DFT results

DFT-r2SCAN run on Cu3O2F2 (P21/c) finished: calculated least direct gap = 1.17 eV
DFT-HSE06 run on Rb-struvite (RbMgPO₄·6H₂O) finished: calculated least direct gap = 6.72 eV, calculated band gap with spin-orbit coupling = 6.68 eV
DFT-HSE06 run on CaBa₂Te₃ (Fddd, #70) finished: calculated least direct gap = 2.21 eV, calculated band gap with spin-orbit coupling = 1.92 eV, calculated least direct gap with spin-orbit coupling = 1.92 eV
DFT-HSE06 run on RhBiSr₃O₆ (R3̄c, #167) finished: calculated least direct gap = 3.12 eV, calculated band gap with spin-orbit coupling = 2.63 eV, calculated least direct gap with spin-orbit coupling = 2.63 eV